HSE06 hybrid DFT run on InZnPtMg (space group #216) finished: computed bandgap energy = 0.00 eV